DFT results

DFT-r2SCAN predicts that Hg3ZrSe2F6 in P-3m1 has a nearest-neighbour bond length d(Zr–F) of 2.02 Å and a nearest-neighbour bond length d(Hg–Se) of 2.50 Å.

r²SCAN shifted to the HSE06 gap predicts that FeB2 in Pnma has a computed offset of the absorption onset above the band gap of 0.23 eV, an E_onset (direct absorption, α = 10/μm) of 1.62 eV, a direct-transition absorption coefficient α(589 nm) of 75 per μm and a photovoltaic efficiency limit of a 0.5 μm film from direct optical transitions of 26.1 %.

r²SCAN+rVV10 predicts that C₇H₅NdO₇S in P-1 (remark: 4f levels left out) has a distance to the convex hull of 161 meV atom⁻¹ and a theoretical density of 2.80 g/cc.

DFT-r2SCAN predicts that Ca8In2Ge in C2/m has an elastic shear modulus of 18.4 GPa, a modulus of elasticity in tension of 45.2 GPa, a transverse contraction ratio of 0.23, a theoretical density of 2.92 g/cc, an inverse volume compressibility of 27.1 GPa and a Ranganathan–Ostoja-Starzewski anisotropy index of 1.1.

DFT-r2SCAN predicts that YbGa₅ in I4/mmm has a computed band gap with SOC of 0.00 eV.

r²SCAN+U predicts that ScCrAsO₆ in P4₂nm has an occupation n_4p per As atom of 1.1, an occupied As 4p band center relative to the valence band maximum of -6.13 eV, an occupation n_2p per O atom of 4.9 and an occupied O 2p band center relative to the valence band maximum of -3.14 eV.

DFT-r2SCAN predicts that MgPt₄Ge₂ in P4₂/mnm has a Mg-site Vzz of 1.19 ×10²¹ V/m², an electric field gradient asymmetry η at the magnesium nucleus of 0.71, a magnitude of the Mg quadrupole coupling constant of 5.71 MHz, a max. NQR freq. (Mg) of 1.58 MHz, a Ge-site Vzz of 6.97 ×10²¹ V/m² and an electric field gradient asymmetry η at the germanium nucleus of 0.61.

DFT-r2SCAN predicts that CaSn₂O₅ in Cmcm has an incompressibility of 143 GPa.